Computed values

According to r2SCAN+rVV10, the band of the C-C stretch of CH3 bonded to C (mixed with the N-C stretch of CH2 bonded to C and N; rock of CH3 bonded to C; the lower in wavenumber of 2 such; 3 modes per cell) at the reacting site after the step N-H* + Hf(NEtMe)4 → N-Hf(NEtMe)3* + HNEtMe on AlN(10-10) with all Al on-top sites singly occupied by NH2 and all N on-top sites by H (0.9 nm² cell) (remark: noisy force constants; the product may have lower forms) has a harmonic wavenumber of the lowest mode in the band of 882 cm^-1 and a harmonic vibrational frequency of the band's highest mode of 904 cm^-1.
At the ωB97M-V//r2SCAN+rVV10 level, the ligand transfer F* + SiBr4 → Br* + SiFBr3, which hands Br to a top Hf atom (originally bonded to 5 F and 3 O) on F-terminated m-HfO2(-111) (18.3 F nm⁻²) (1.31 nm² cell) (remark: r2SCAN+rVV10 missed its lab check on barriers; a higher saddle may lie on the way; a lower path may exist; the starting site has a lower form; the surface is metastable, as it has a lower form) shows an energy barrier from the adsorbed state of 1.09 eV, an ETS relative to the separated reactants of 0.53 eV and an energy barrier of the back reaction from the adsorbed products of 0.54 eV.
At the r2SCAN+rVV10 with HSE06 band edges level, interstitial Ar (Ar_i) in ordered Mg0.5Zn0.5Se (P-4m2, No. 115) (an ordered alloy, in the growth that favours it most, with chemical potentials relative to the elements of 0 eV for Ar) (remark: a lower state may be missing; not checked against measurements) shows a formation energy at the VBM for charge state +2 of 1.62 eV, a formation energy at the VBM for charge state +1 of 2.39 eV, a formation energy at the VBM for charge state 0 of 2.95 eV, a formation energy at the VBM for charge state -1 of 6.37 eV and a formation energy for EF in the middle of the band gap of 2.95 eV.
At the ωB97M-V/SMD//B3LYP-D4 with no outer waters level, the aqueous species MoO2(C2HO4)(C2H2O4)(C2O4)⁻ (distorted octahedral, singlet, ligand bound by 4 carboxyl O, protonated at carboxyl O ×3; ligand, in any protonation state: oxalate) shows an intrinsic atomic orbital (IAO) charge of the Mo atom of 1.89 e, a q_IAO(C2HO4 ligand) of -0.58 e, a q_IAO(C2H2O4 ligand) of 0.02 e, a q_IAO(C2O4 ligand) of -1.25 e, an average oxo ligand charge (IAO) of -0.54 e and an IAO charge on the most positive H of 0.445 e.
At the ωB97M-V/C-PCM//B3LYP-D4 level, the aqueous cleavage of the Si-O bond of SiF3-OSi(OH)3 (a cluster model of SiO2) by acid hydrolysis with H3O⁺ (6 further explicit waters, etchant at 1 mol/L, associative path) (remark: this method missed its lab check; probably too high, as the hydronium must stay beside the bond) shows a ΔG(separated reactants → reactant complex) at 25 °C of 26.8 kJ/mol, a ΔG of the first intermediate (adduct) vs. separated reactants at 25 °C of 41.6 kJ/mol, a relative Gibbs energy of TS2 (hydrogen transfer, 25 °C, separated reactants as zero) of 59.6 kJ/mol, a ΔG(separated reactants → adduct Int2) at 25 °C of 58.4 kJ/mol, a free energy of the third transition state (Si-O bond breaking) with respect to the isolated reactants at 25 °C of 52.9 kJ/mol and a ΔG(separated reactants → product complex) at 25 °C of 56.6 kJ/mol.
At the r2SCAN-D4/SMD//B3LYP-D4 level, attack by H2O2, with retention of its O–O bond, that ruptures the W–O bond of a WO2(OH)-OWO2OH cluster representing WO3 in aqueous medium (3 further explicit waters, etchant at 1 mol/L, a path on which the metal first binds the new group) (remark: this method missed its lab check; the change with temperature is unreliable; the metal has fewer neighbors than in many solids, so may react far more easily than its film; the metal may hold too few waters; ωB97M-V's barriers on metals are below measured ones; forms with a further bridge, which can be much lower, were left out) shows a log10 of the reaction rate per bond in 1/s from the Eyring equation at 80 °C with 1 M etchant of 5.4.
At the r2SCAN+rVV10 level, the band of the antisymmetric C-H stretch of CH3 bonded to N (the higher in wavenumber of 2 such; 3 modes per cell) at the reacting site after the step O-H* + Hf(NMe2)4 → O-Hf(NMe2)3* + HNMe2 on Si0.5Ge0.5(100), with OH on each dimer's Si and H on its Ge, on alternate sides of the row (1.2 nm² cell) (remark: one random arrangement of the alloy; the product may have lower forms) shows a harmonic freq. (intensity-weighted avg.) of 3075 cm^-1, an anharmonic wavenumber ν̃_anh (Morse approximation) of 2943 cm^-1 and a harmonic frequency with H replaced by D of 2275 cm^-1.
According to HSE06 ΔSCF on r2SCAN+rVV10 geometries, an N atom (in a molecule with no bond to the surface; bonded to H and 2 Si; donating an H bond to O) of intact adsorbed SiMe3(NHSiMe3) on hydroxylated α-Al2O3(0001), with 15.3 bridging OH per nm² (coverage 0.73 per nm²) (remark: its lab check passed, but had no case like this) has a N 1s core-level binding energy (CLBE, from the surface's pre-adsorption vacuum level, aligned to one measured peak) of 401.99 eV.
According to rev-vdW-DF2, the band of the Mo-C stretch of CH3 bonded to Mo (one mode per cell) at the reacting site after the step O-MoCl4* + AlMe3 → O-MoMeCl3* + AlMe2Cl (earlier: MoCl5 binds at O-H and loses Cl as HCl) on α-cristobalite SiO2(101) with 4.9 single silanols per nm² (1.6 nm² cell) (remark: the product may have lower forms) has a mean bond length ⟨r⟩ of the stretching bonds of 2.104 Å.
According to r2SCAN+rVV10, a Cl atom (in Cl3Hf; bonded to Hf) of the adsorbed product of the step HfCl4 → HfCl3* + Cl* on clean Ta(110) (coverage 0.81 per nm²) (remark: the product may have lower forms) has a r(Cl-Hf) of 2.33 Å and a Δz above the uppermost heavy atom of the adsorbate-free surface of 4.1 Å.
According to PBE0-D3(BJ)//ωB97X-D3(BJ), the gas-phase reaction SiFI3 + HI → SiI4 + HF has a reaction enthalpy ΔHr (298 K) of 45.8 kJ/mol.
According to LAK with a full core hole on r2SCAN geometries, an O atom (neighbours Ga at 1.94 Å (which has 5 O), In at 2.08 Å (4 O), In at 2.19 Å (6 O); 3.5 Å from the defect) at an O vacancy (charge 0; the missing O was bonded to 2 In and 2 Ga; nearest metals Ga at 1.7 Å, In at 1.8 Å, In at 2.4 Å, Ga at 2.5 Å and In at 3.3 Å) in low-density amorphous InGaZnO4 (5.53 g/cm³) (1 eV broadening, energy scale calibrated to ZnO's measured peak) (remark: such values missed their lab check; a learned potential made the glass) has an O K-edge absorption threshold (taken at a cross-section of 0.25 Mb) of 531.40 eV, an O K-edge XAS centroid (528–548 eV) of 538.37 eV, an oxygen K-edge absorption peak energy (1st of 3 peaks) of 533.8 eV, an E_peak (O K-edge XAS, 2nd of 3 peaks) of 539.3 eV and an O K-edge XANES peak position (peak 3 of 3) of 546.1 eV.
At the HSE06 on r2SCAN geometries level, a Ga atom (bonded to 4 O at 1.82 to 1.89 Å) in amorphous In-Ga-Zn oxide (In:Ga:Zn = 1:4:1) (defect-free, quenched sample 5) (remark: such values missed their lab check; a learned potential made the glass) shows a ⁷¹Ga quadrupole coupling constant (C_Q) of -15.6 MHz.
According to ωB97M-V/C-PCM//B3LYP-D4, the cleavage by aqueous HCl of the Ti–N bond in a TiF3-NHTi(OH)3 cluster modeling the oxidized surface of titanium nitride (3 further explicit waters, etchant at 1 mol/L, its parts already together, a path on which the metal first binds the new group) (remark: this method missed its lab check; the change with temperature is unreliable; the metal has fewer neighbors than in many solids, so may react far more easily than its film; the metal may hold too few waters; ωB97M-V's barriers on metals are below measured ones; forms with a further bridge, which can be much lower, were left out) has a log10 of the Eyring rate constant per bond (s⁻¹) at 80 °C and 1 M preassociated etchant of 7.7.
According to HISS, a vacancy of As next to interstitial H in zinc-blende GaAs (F-43m) (net spin 1 μB at charge +1 and 0 μB at charge 0) (remark: one charge is never the lowest (negative U); one vibration describes it poorly; from an extrapolated curve; such barriers missed their lab check, and real ones can be far lower) has a Marcus barrier for hole capture in charge state 0 of 0.01 eV.
According to r2SCAN, the F-decorated V_P near the In-terminated interface of Al2O3 on InP(001) (2.0 Å into the InP from interface 1, the upper cation-terminated (001) face of InP against Al2O3) (remark: one site in one model; includes a wider rearrangement of the stack; its depth differs with its charge; not checked against measurements) has a binding energy of F relative to a free F atom (positive if bound), charge state +1 before and after binding of 4.44 eV, a binding energy of F relative to a free F atom (positive if bound), charge state 0 before and after binding of 5.49 eV, a binding energy with respect to free atomic fluorine for a mid-gap Fermi level in InP (positive means favourable) of 5.12 eV and a binding energy relative to an isolated F atom with the Fermi level at the conduction band minimum of InP (positive = bound) of 5.48 eV.
At the optB88-vdW on rev-vdW-DF2 geometries level, an ordered monolayer of the phosphonic acid C11H26NO3P (R-PO(OH)2 → RPO3H* + ½ H2, R = 11-aminoundecyl) on clean W(110) (4.72 molecules per nm², 1 per cell) (remark: this kind of calculation missed its lab check; such changes were mostly too negative; noisy by about 0.05 eV; its size may be too small, as electrons may leak into the layer) shows a WF shift vs. uncoated substrate of -3.41 eV.
According to RPBE on r2SCAN geometries, Y at an W site in a-Ni55W45 (mean over sites) (remark: not checked against measurements; a learned potential made the glass; only 1 site gave a value; sites were chosen for an easy hop of the host's atom) has a vacancy binding energy, Eb, with a neighbouring W vacancy (positive if attractive) of 0.83 eV.
According to RPBE, a 5-atom Al cluster on bare C54 TiSi2, (001) face (unreacted with the surface) (remark: the same calculation in r2SCAN+rVV10 missed its lab check; the thin slab distorts; the surface is metastable, as it has a lower form) has an E(heaped or upright) − E(flat-lying) of 1.05 eV.
At the HSE06 on r2SCAN geometries level, a Zn atom (bonded to 4 O; 3.51 Å from the defect) at an O vacancy (charge 0; the missing O was bonded to 1 Ga and 2 Zn; nearest metals Zn at 1.6 Å, Ga at 1.6 Å, Zn at 2.1 Å, Zn at 3.3 Å and Ga at 3.3 Å) in a-InGaZnO (In:Ga:Zn = 1:1:2) (remark: such values missed their lab check; a learned potential made the glass; includes a lasting rearrangement of the glass) shows a ⁶⁷Zn quadrupolar coupling constant C_Q of -15.8 MHz.
According to r2SCAN, interstitial H in amorphous In-Sn-Zn oxide (In:Sn:Zn = 1:1:1) (charge +1, as a hydroxyl whose O is bonded to Sn at 2.15 Å, In at 2.19 Å, In at 2.46 Å, with the next O 1.49 Å from H) (remark: a learned potential made the glass; this method's wavenumbers just missed their lab check) has an O-H stretching vibration wavenumber without anharmonic correction of 2390 cm^-1, an oxygen–hydrogen bond length of 1.035 Å and a net Bader charge of H of 0.62 e.
According to r2SCAN+rVV10, antipolar o-Hf0.5Zr0.5O2 (Pbca) with 12.5% Y cation substitution compensated by 3.12% vacancies on the O sublattice (clamped to the polar phase's (001) plane at 0% biaxial strain, in its own lowest orientation, one quasi-random Hf14Zr14Y4O62 cell) (remark: not checked against measurements) has an energy difference from the polar Pca2_1 film, E − E_film(Pca2_1) of -1.5 meV per formula unit.
According to r2SCAN, interstitial Ag in amorphous Al2O3 (charge 0, mean over cells' lowest sites) (remark: this method missed its lab check; a learned potential made the glass) has a shortest interatomic distance from Ag of 2.37 Å.
According to r2SCAN+rVV10, an N atom (in C3CoNO4; bonded to O and Co, and to Ir of the surface) of reacted Co(CO)3(NO) (split into C2CoNO3 (on Ir) and CO (on Ir and O)) on Ir(111) slab with a p(2×2) array of O adatoms in threefold fcc positions (¼ monolayer) (coverage 0.98 per nm²) (remark: other products may be lower) has a r(N-O) of 1.19 Å, a r(N-Co) of 1.76 Å, a nitrogen–iridium bond distance to the surface of 1.95 Å and a Δz above the uppermost heavy atom of the adsorbate-free surface of 0.8 Å.
At the transition-state theory on r2SCAN+rVV10 level, one Ne atom in amorphous Ga2O3 (at one cell's bottleneck, in a ring of 4 Ga and 4 O atoms, centred 1.59 Å from the nearest atom of the undisturbed glass, closest contact Ne to O 2.20 Å) (remark: not checked against measurements; a learned potential made the glass; uncertain by an order of magnitude or more; a real film may be far more permeable) shows a log₁₀[P/(mol m⁻¹ s⁻¹ Pa⁻¹)] (that cell, dilute gas, 25 °C) of -54.3, a log₁₀[P/(mol m⁻¹ s⁻¹ Pa⁻¹)] (that cell, dilute gas, 200 °C) of -39.5 and a log₁₀[P/(mol m⁻¹ s⁻¹ Pa⁻¹)] (that cell, dilute gas, 400 °C) of -31.9.
According to one-shot HSE06 on r2SCAN+rVV10 orbitals and geometries, a free-standing (011) slab of polar orthorhombic (Pca21) ZrO2 with 8 cation layers (polar axis c, at -1.5% biaxial strain, with 1 × (OH⁻ added on the positive face and H⁺ added on the negative face) per 37 Å² cell) (remark: not checked against measurements; the bare film is only metastable) has a H2O uptake energy of the bare film, normalised to the number of charge pairs placed on its faces (negative if favourable) of -3.166 eV.
At the HISS level, Os substituting for Ga (Os_Ga) in zinc-blende GaP (F-43m, No. 216) (net spin 2 μB at charge -1 and 3 μB at charge -2) (remark: the spin is unsure) shows a mass-weighted displacement ΔQ between charge states -1 and -2 of 1.87 amu^½ Å and a max. atomic displacement, -1/-2 of 0.10 Å.
At the r2SCAN level, interstitial hydrogen in amorphous indium tungsten oxide (In:W = 5:1) (charge -1, with H bonded to In at 1.93 Å, In at 2.10 Å, In at 2.17 Å, and 2.41 Å from the nearest O) (remark: a learned potential made the glass; this method's wavenumbers just missed their lab check) shows an ω_max of H (harmonic) of 1311 cm^-1 and a net Bader charge of H of -0.49 e.
At the PBEsol + harmonic transition-state theory on rescaled r2SCAN geometries and vibrations level, interstitial H diffusion in NbB2 (P6/mmm, No. 191) (no tunneling, in the fastest direction, within the (001) plane, under 1 bar of H2, as if the solution stayed dilute and no compound formed) (remark: not checked against measurements; the real crystal is probably full of vacancies, unlike this ideal one) shows a base-10 logarithm of the permeability in atoms per meter per second at 100 °C of -15.7, a base-10 logarithm of the permeability in atoms per meter per second at 400 °C of -0.3 and a base-10 logarithm of the permeability in atoms per meter per second at 800 °C of 6.9.
According to HISS, Ga on Si's site near the interface of SiO2 on the polar faces of GaN (1.3 Å into the amorphous SiO2 from interface 2, the N face, (000-1), of GaN against SiO2, at a site bonded to 1 N + 3 O, Fermi level at the VBM of GaN, against α-Ga and Si) (remark: one site in one model; a hybrid's energy for a metal is a doubtful reference; not checked against measurements) has a formation energy, charge state +1 of 2.50 eV, a formation energy, charge state 0 of 4.49 eV and a formation energy, charge state -1 of 5.36 eV.
According to PBEsol on r2SCAN geometries, an O vacancy (4.5 Å into the monoclinic HfO2(001) from the electrode's outer plane; nearest its centre are Hf at 2.0 Å, Hf at 2.1 Å and Hf at 2.1 Å) in a stack of monoclinic HfO2(001) sandwiched between TiN(111) electrodes (remark: atoms' shifts narrowly missed their lab check; one small model of the interface) has a defect-induced initial-state O 1s CLS of a single atom at 3.5 Å from the centre of the defect of 0.01 eV and a defect-induced initial-state Hf 4f CLS of a single atom at 3.8 Å from the centre of the defect of 0.05 eV.
At the r2SCAN on HSE06 geometries level, a pair made of Ge substituting for In and Mg substituting for In (Ge_In–Mg_In) in bixbyite In2O3 (Ia-3, No. 206) (charge +1, spin 1/2, on the In site with 6 O at a mean 2.18 Å and the In site with 6 O at a mean 2.19 Å, about C1 symmetry, nucleus: In with 6 O at 2.11 to 2.29 Å, 2.29 Å from the atom with the most spin) (remark: a lower, rearranged state exists; the isotropic part lacks core polarization) shows an isotropic part of the ¹¹⁵In hyperfine interaction of -63.8 MHz and a ¹¹⁵In anisotropic HF coupling A_aniso (A∥ = A_iso + 2A_aniso) of -2.35 MHz.